| crystal | system | theory | remark | electronic dielectric constant in the basal plane | out-of-plane optical dielectric constant (parallel to c) |
|---|---|---|---|---|---|
| wurtzite AlN with Cr on 33.3% of the cation sites | stress-free, one quasi-random Al32Cr16N48 cell | HSE06 | the same calculation in r2SCAN+rVV10 missed its lab check; the cell is held, and may deform if free | 8.62 | 6.39 |
| wurtzite-structure ZnO with 50% of its cation sites occupied by Mg | (0001) film, 0% epitaxial strain, one Zn₂₄Mg₂₄O₄₈ SQS supercell | r2SCAN+rVV10 | this method missed its lab check | 3.40 | 3.47 |
| wurtzite GaN with Sr on 16.7% of the cation sites and Ge on 16.7% of the cation sites | stress-free, one quasi-random Ga32Sr8Ge8N48 cell | LDA | the same calculation in r2SCAN+rVV10 missed its lab check | 6.38 | 6.48 |
| wurtzite AlN with In on 12.5% of the cation sites and Y on 12.5% of the cation sites | stress-free, one quasi-random Al36In6Y6N48 cell | r2SCAN+rVV10 | this method missed its lab check | 4.89 | 5.07 |
| wurtzite-structure Ga₀.₇₅Sc₀.₂₅N with 2.08% of its cation sites occupied by Gd | zero external stress, random alloy modelled by one Ga₃₅Sc₁₂GdN₄₈ SQS | PBEsol | the same calculation in r2SCAN+rVV10 missed its lab check | 6.23 | 6.40 |
| wurtzite Zn0.67Mg0.33O with Ca on 8.33% of the cation sites | stress-free, one quasi-random Zn28Mg16Ca4O48 cell | r2SCAN | the same calculation in r2SCAN+rVV10 missed its lab check | 3.56 | 3.61 |
| wurtzite-structure Al₀.₇₅Sc₀.₂₅N with 4.17% of its cation sites occupied by In | zero external stress, random alloy modelled by one Al₃₄Sc₁₂In₂N₄₈ SQS | LDA | the same calculation in r2SCAN+rVV10 missed its lab check | 5.24 | 5.50 |
| GaN (wurtzite), Mg content 16.7% and Ta content 8.33% of cation sites | zero external stress, random alloy modelled by one Ga₃₆Mg₈Ta₄N₄₈ SQS | HSE06 | the same calculation in r2SCAN+rVV10 missed its lab check | 5.16 | 5.30 |
| wurtzite GaN with Mg on 8.33% of the cation sites and Si on 8.33% of the cation sites | stress-free, one quasi-random Ga40Mg4Si4N48 cell | r2SCAN | the same calculation in r2SCAN+rVV10 missed its lab check | 5.20 | 5.36 |
| wurtzite AlN with Zr on 6.25% of the cation sites and compensating vacancies on 2.08% of the cation sites | (0001) film at +3% biaxial strain, one quasi-random Al44Zr3N48 cell | PBEsol | the same calculation in r2SCAN+rVV10 missed its lab check | 4.92 | 5.18 |
| wurtzite Ga0.75Sc0.25N with B on 8.33% of the cation sites | stress-free, one quasi-random Ga32Sc12B4N48 cell | r2SCAN+rVV10 | this method missed its lab check | 5.68 | 5.85 |
| wurtzite-structure GaN with 33.3% of its cation sites occupied by Sc | (0001) film, 0% epitaxial strain, one Ga₃₂Sc₁₆N₄₈ SQS supercell | r2SCAN+rVV10 | this method missed its lab check | 5.75 | 5.92 |
| AlN (wurtzite), Zn content 25% and Mo content 8.33% of cation sites | zero external stress, random alloy modelled by one Al₃₂Zn₁₂Mo₄N₄₈ SQS | HSE06 | the same calculation in r2SCAN+rVV10 missed its lab check | 5.20 | 5.42 |
| wurtzite-structure GaN with 4.17% of its cation sites occupied by B | (0001) film, +2% epitaxial strain, one Ga₄₆B₂N₄₈ SQS supercell | r2SCAN | the same calculation in r2SCAN+rVV10 missed its lab check | 5.56 | 5.56 |
| wurtzite-structure GaN with 16.7% of its cation sites occupied by Er | zero external stress, random alloy modelled by one Ga₄₀Er₈N₄₈ SQS | r2SCAN | the same calculation in r2SCAN+rVV10 missed its lab check | 5.71 | 5.83 |
| Al₀.₇₅Sc₀.₂₅N (wurtzite), Ca content 2.08% and Hf content 2.08% of cation sites | zero external stress, random alloy modelled by one Al₃₄Sc₁₂HfCaN₄₈ SQS | HSE06 | the same calculation in r2SCAN+rVV10 missed its lab check | 4.67 | 4.86 |